With HSE06 on r2SCAN+rVV10 geometries, we obtain for the 180° wall between polar domains on the (10-10) plane of wurtzite InN (the zigzag inversion boundary IDB*, at -2% biaxial strain across the polar axis) (remark: not checked against measurements) a domain wall energy of 223.5 mJ/m² and an Ea for one-step motion of the whole domain wall, per unit area of 458.9 mJ/m². With ωB97M-V//r2SCAN+rVV10, we obtain for the reaction O-H* + Hf(MeCp)2Me(OMe) → O-Hf(MeCp)2(OMe)* + CH4 (Hf(MeCp)2Me(OMe) = methoxo(methyl)bis(methylcyclopentadienyl)hafnium) at a full inhibitor layer of acetic acid (bound by AcOH + OH* → C2H3O2* + H2O; 6.7 per nm²), less one molecule per cell, on a-HfO2 with a surface OH coverage of 6.7 per nm² (1.19 nm² cell) (remark: not checked against measurements; a lower path may exist; a spectator ligand has slipped on or left its metal; a surface atom is drawn up, over an unknown barrier; an unconfirmed saddle; one patch of a glass that a learned potential made) a ΔE‡ relative to the separated reactants of 1.02 eV, an energy barrier with respect to the adsorbed state of 1.90 eV and an ETS(inhibited) − ETS(uninhibited), each at its best site of 1.51 eV. With optB88-vdW//rev-vdW-DF2, we obtain for on Ir(211), the step Ir(cyclo-C(CH2)CHCHCHCH)(a) → Ir(a) + cyclo-C(CH2)CHCHCHCH(a) (remark: this method puts whole depositions too far uphill) a ΔE_rxn (species adsorbed separately) of 0.39 eV. Calculations on a Na substitutional on Ni in NiSi [Pnma, #62] (rich limits set by the pure elements or spontaneous vacancies, ignoring other compounds) with r2SCAN (remark: not checked against measurements) yield a dissolution energy of Na from bulk Na (Ni-rich) of 4.34 eV and a dissolution energy of Na from bulk Na (Si-rich) of 3.39 eV.